Simulation summary

Langmuir–Hinshelwood step acac(a) + NH3(a) → Hacac(a) + NH2(a) over Mo(321), Hacac: acetylacetone (enol), acac: acetylacetonate by RPBE//rev-vdW-DF2 → activation barrier from the separately adsorbed reactants 1.07 eV
reaction Ru(Me-amd)2* + H* → Ru(Me-amd)* + HMe-amd* on Ru(10-11), HMe-amd: N,N'-dimethylacetamidine, Me-amd: N,N'-dimethylacetamidinate by RPBE//rev-vdW-DF2 (remark: the saddle is only one stage's, and another may be higher; DFT didn't follow the whole path) → activation barrier from the separately adsorbed reactants 2.14 eV